Calculated properties

Task: estimate the GGA-PBEsol result for Al on the Co site (Al_Co) in tetragonal CoPdNi₂ [No. 123] (1 in 8).
Answer: DOS within ~0.4 eV of EF 1.200 states/eV per atom, spin polarization around the Fermi energy -54.66 %, total spin magnetic moment of the cell 22.92 μB and largest local magnetic moment (spin contribution) 1.817 μB